[DD-r2SCANH with spin-orbit coupling] PbNaRbO3 [C2/c, No. 15]: excess of the least direct gap over the band gap by DD-r2SCANH = 0.00 eV
[r2SCAN, from the optical spectrum] Mo3Si4 [I4/mmm, No. 139]: plasma energy of the free electrons = 2.43 eV
[r²SCAN] CsSb2F7 [Fmm2]: net moment = 0.00 μB/atom
[r²SCAN] LaTiSn3 [P63/mmc]: net moment = 0.00 μB/atom